DFT results

| crystal | space group | case | method | remark | result |
|---|---|---|---|---|---|
| Ti5NbCN5 | P3m1 | neutral C interstitial, 48-atom cell, from the pure elements | HSE | doubtful: it includes the strain energy of another functional's geometry | E_f 7.1 eV |
| Ir | - | (0001) film, about 13 Å thick, with Ru for the outermost Ir | HISS+SOC | - | vacuum work function 4.9 eV |
| NbTiLaO₆ | C2, no. 5 | N-on-O substitution (site 2 of 6), 1 of 24 replaced | SOGGA | - | calculated widest DOS gap near the Fermi level EF 2.442 eV; calculated highest occupied to lowest unoccupied eigenvalue gap 0.324 eV |
| MgHgSeTe | Pmm2 | Br substituting for Te, 1 in 8 | r²SCAN | - | cell length a 4.540 angstrom; length of lattice vector b 4.432 angstrom; cell parameter along the c axis 6.230 angstrom; mean dopant–neighbour distance over the 4 closest atoms 3.039 angstrom; ΔV_atom/V_atom 0.792 % |